Simulation summary

## Au4ZnGe2 [P4/mmm]
WC results
density of states within about 0.2 eV of the Fermi level: 0.228 states/eV per atom

## CdZnGe [Cmcm]
HSE06 results
remark: doubtful: it relaxed to a cell whose proportions differ from the given one's by over 8%
calculated band gap: 0.0 eV

## Au2AgIn2Sn [P-4m2], (001)-plane biaxial strain: -0.75%
r2SCAN results
strain normal to the (001) plane: 1.252 %

## HgBe3S2Se2 [Pmm2], (001)-plane biaxial strain: +1.6%
SCAN+rVV10 results
volume: 18 Å³/atom

## Ga2Se3 [I4_1md], (001)-plane biaxial strain: +1.2%
r2SCAN results
energy relative to the unstrained cell: 1.928 meV/atom
mean in-plane stress, positive in tension: 0.894 GPa

## RbHgScF6 [P312]
HSE06 results
calculated band gap: 5.4 eV

## AgCuIn2 [Amm2]
mBEEF results
density of states within about 0.2 eV of the Fermi level: 0.278 states/eV per atom

## InGaPSb [Pm]
revTPSS results
formation energy: -0.1 eV/atom

## Mg2Hf4CN [P-3m1]
SCAN results
formation energy: -0.8 eV/atom

## In2BiSbS6 [Pmn2_1]
r2SCAN results
lowest optical phonon at the zone centre (negative if imaginary): 23.02 cm⁻¹

## YTaO4 [C2/m]
r2SCAN results
lowest optical phonon at the zone centre (negative if imaginary): 45.84 cm⁻¹
mean lattice thermal conductivity at 300 K: 6.708 W/(m K)
mean lattice thermal conductivity at 300 K with a single isotope of each element: 6.711 W/(m K)

## Ti2Nb2N3 [C2/m]
HISS results
density of states within about 0.2 eV of the Fermi level: 0.337 states/eV per atom

## Cs5K3S2Se2 [Cm], +2.4% uniaxial strain along [100], other dimensions held
PBEsol results
lowest optical phonon at the zone centre (negative if imaginary): 34.56 cm⁻¹
mean electronic relative permittivity: 3.520
long-wavelength refractive index (mean over directions): 1.876

## InGa2P2Sb [Imm2], uniaxial strain ∥ [010]: -2.25%, transverse dimensions constant
r2SCAN results
energy relative to the unstrained cell: 5.247 meV/atom
uniaxial stress, positive in tension: -3.089 GPa

## FrLi3S2 [P-3m1]
PET-MAD-S 1.6 (machine-learned potential) results
volume: 33 Å³/atom

## TiO [P-6m2]
HSE06 results
density of states within about 0.2 eV of the Fermi level: 0.015 states/eV per atom

## CsAgCdTe2 [I-4m2]
PBEsol results
elastic Debye temperature: 116.4 K

## AlLaAg2 [R-3m]
HSE06 results
bulk modulus: 64 GPa

## Ge7Sb [R3m]
RPA@r²SCAN results
formation energy: 0.4 eV/atom

## Fr2KSbH2F4 [I4/mmm]
r2SCAN results
electron effective mass: 0.73 m_e

## Mo2RhIr [Pmmm]
HSE06 results
remark: doubtful
density of states within about 0.2 eV of the Fermi level: 0.401 states/eV per atom

## TlGeSbI6 [P312]
revTPSS results
formation energy: -0.5 eV/atom

## SnSi7 [P-4m2], +1% biaxial strain in the (001) plane, other dimensions held
TPSS results
energy relative to the unstrained cell: 2.448 meV/atom
mean in-plane stress, positive in tension: 1.845 GPa

## Si2GeS6 [Fdd2]
GAM results
volume: 26 Å³/atom